Task: estimate the LAK on r²SCAN geometries result for a Zn atom (bonded to 4 O; to 5 O without the defect; 3.71 Å from the defect) at an O vacancy holding one H (charge +1; as H on metal; the missing O was bonded to 1 In, 1 Ga and 2 Zn; nearest metals Ga at 1.9 Å, In at 2.2 Å, Zn at 2.3 Å, Zn at 2.5 Å and Zn at 3.6 Å) in non-crystalline InGaZnO4 formed by cooling at 270 kelvin per picosecond (remark: such values missed their lab check; a learned potential made the glass; includes a lasting rearrangement of the glass).
Answer: ⁶⁷Zn quadrupolar coupling constant C_Q 21.6 MHz